Task: estimate the r2SCAN result for the 193Ir Mössbauer resonance in ZnIrRuHf [F4̄3m, no. 216].
Answer: isomer shift (IS) at the Ir site relative to Ir metal 0.22 mm/s and Ir quadrupole splitting 0.00 mm/s

Q: What does r2SCAN give for the 193Ir Mössbauer resonance in IrFe₃La₄Si₄ [P4̄m2, no. 115]?
A: The isomer shift (IS) at the Ir site relative to Ir metal is 0.69 mm/s.

Task: estimate the r2SCAN result for the 193Ir Mössbauer resonance in IrCrFeO₆ [P3̄1c, no. 163].
Answer: isomer shift (IS) at the Ir site relative to Ir metal 0.37 mm/s

Task: estimate the r2SCAN result for the 193Ir Mössbauer spectrum of YIr2Al10 [Cmcm].
Answer: isomer shift (IS) at the Ir site relative to Ir metal 0.18 mm/s

Q: What does r2SCAN give for the 193Ir Mössbauer resonance in Sn₇Ir₂La₃ [Cmmm, no. 65]?
A: The isomer shift (IS) at the Ir site relative to Ir metal is -0.50 mm/s.

Q: What does r2SCAN give for the 193Ir Mössbauer resonance in IrRh₄Ta₅ [P4/mmm, no. 123]?
A: The isomer shift (IS) at the Ir site relative to Ir metal is 0.94 mm/s.

Task: estimate the r2SCAN result for the 193Ir Mössbauer resonance in Ir₂Co₃Ca₂B₄ [Fmmm, no. 69].
Answer: isomer shift (IS) at the Ir site relative to Ir metal 0.34 mm/s

Task: estimate the r2SCAN result for the 193Ir Mössbauer resonance in AlIn₂PdIr₂Zr₃ [Amm2, no. 38].
Answer: isomer shift (IS) at the Ir site relative to Ir metal 1.29 mm/s

Q: What does r2SCAN give for the 193Ir Mössbauer resonance in Ir₂HfScLa [I4̄m2, no. 119]?
A: The isomer shift (IS) at the Ir site relative to Ir metal is 2.57 mm/s.

Task: estimate the r2SCAN result for the 193Ir Mössbauer resonance in Pd₂IrPa [P4/mmm, no. 123].
Answer: isomer shift (IS) at the Ir site relative to Ir metal 0.67 mm/s

Q: What does r2SCAN give for the 193Ir Mössbauer resonance in IrSnCuS₄ [Imma, no. 74]?
A: The isomer shift (IS) at the Ir site relative to Ir metal is -0.92 mm/s.

Q: What does r2SCAN give for the 193Ir Mössbauer resonance in IrThBC [P4/nmm, no. 129]?
A: The isomer shift (IS) at the Ir site relative to Ir metal is 0.65 mm/s.

Task: estimate the r2SCAN result for the 193Ir Mössbauer resonance in IrRhSrP₂ [P3₂21, no. 154].
Answer: isomer shift (IS) at the Ir site relative to Ir metal 0.25 mm/s

Q: What does r2SCAN give for the 193Ir Mössbauer resonance in IrBaH₅ [Pna2₁, no. 33]?
A: The isomer shift (IS) at the Ir site relative to Ir metal is 0.14 mm/s.

Q: What does r2SCAN give for the 193Ir Mössbauer resonance in Zn₂Ir₄ZrGe [P4/mmm, no. 123]?
A: The isomer shift (IS) at the Ir site relative to Ir metal is -0.51 mm/s.

Task: estimate the r2SCAN result for the 193Ir Mössbauer resonance in IrKRb₂O₆ [Fm3̄m, no. 225].
Answer: isomer shift (IS) at the Ir site relative to Ir metal 3.43 mm/s and Ir quadrupole splitting 0.00 mm/s

Q: What does r2SCAN give for the 193Ir Mössbauer resonance in Ir₂Rh₆Ni [P1̄, no. 2]?
A: The isomer shift (IS) at the Ir site relative to Ir metal is 0.69 mm/s.

Q: What does r2SCAN give for the 193Ir Mössbauer resonance in InIr₂Mg₂Sc₅ [P4/mbm, no. 127]?
A: The isomer shift (IS) at the Ir site relative to Ir metal is 2.88 mm/s.

Q: What does r2SCAN give for the 193Ir Mössbauer resonance in AlIrNiTa [F4̄3m, no. 216]?
A: The isomer shift (IS) at the Ir site relative to Ir metal is 1.49 mm/s and the Ir quadrupole splitting is 0.00 mm/s.

Task: estimate the r2SCAN result for the 193Ir Mössbauer resonance in IrRhPdS₄ [Imma, no. 74].
Answer: isomer shift (IS) at the Ir site relative to Ir metal -0.32 mm/s

Task: estimate the r2SCAN result for the 193Ir Mössbauer spectrum of Y3Ir2In [P4/mmm].
Answer: isomer shift (IS) at the Ir site relative to Ir metal 1.51 mm/s

Task: estimate the r2SCAN result for the 193Ir Mössbauer resonance in IrSr [Cmcm, no. 63].
Answer: isomer shift (IS) at the Ir site relative to Ir metal 2.62 mm/s

Q: What does r2SCAN give for the 193Ir Mössbauer spectrum of MgIr2Al2 [P4/mbm]?
A: The isomer shift (IS) at the Ir site relative to Ir metal is 0.26 mm/s.

Task: estimate the r2SCAN result for the 193Ir Mössbauer resonance in Zn₄PtIr₂ [Cmmm, no. 65].
Answer: isomer shift (IS) at the Ir site relative to Ir metal -0.88 mm/s

Task: estimate the r2SCAN result for the 193Ir Mössbauer resonance in GaIrSr₆ [Amm2, no. 38].
Answer: isomer shift (IS) at the Ir site relative to Ir metal 1.64 mm/s

Q: What does r2SCAN give for the 193Ir Mössbauer resonance in Pt₂IrLa₄ [C2/m, no. 12]?
A: The isomer shift (IS) at the Ir site relative to Ir metal is 3.20 mm/s.

Q: What does r2SCAN give for the 193Ir Mössbauer spectrum of Sr2IrPt3Sn4 [P-4m2]?
A: The isomer shift (IS) at the Ir site relative to Ir metal is -0.60 mm/s.

Q: What does r2SCAN give for the 193Ir Mössbauer spectrum of Sc3IrZn [Cmcm]?
A: The isomer shift (IS) at the Ir site relative to Ir metal is 2.03 mm/s.

Task: estimate the r2SCAN+rVV10 result for the 193Ir Mössbauer resonance in IrSnS₄ [C2/m, no. 12].
Answer: isomer shift (IS) at the Ir site relative to Ir metal -0.40 mm/s

Q: What does r2SCAN give for the 193Ir Mössbauer resonance in SnIr₂La₄ [Cmcm, no. 63]?
A: The isomer shift (IS) at the Ir site relative to Ir metal is 3.59 mm/s.

Task: estimate the r2SCAN result for the 193Ir Mössbauer resonance in IrTlNaF₆ [P3̄1c, no. 163].
Answer: isomer shift (IS) at the Ir site relative to Ir metal -1.81 mm/s

Q: What does r2SCAN give for the 193Ir Mössbauer resonance in IrFeBiO₆ [P3̄1c, no. 163]?
A: The isomer shift (IS) at the Ir site relative to Ir metal is -0.27 mm/s.